DFT results

## clean monoclinic ZrO₂(1̄11) surface, surface Zr atom (bonded to 6 O, and to N of the adsorbate; 0.8 Å below the adsorbate-free surface's top heavy atom; one of 2 alike) beside intact adsorbed Hf(NEtMe)4, surface coverage 0.75 nm⁻²
r2SCAN+rVV10 results
smallest bond length d(Zr–O): 2.07 Å
longest Zr–O bond: 2.36 Å
d(Zr–N_ads): 2.32 Å